Calculated properties

1. Sr₃AgSbO₆ (R3̄c, rhombohedral): DFT (r2SCAN) mean force-constant self-term for Ag 74 N/m, mean force-constant self-term for Sr 113 N/m, mean force-constant self-term for Sb 565 N/m, mean force-constant self-term for O 156 N/m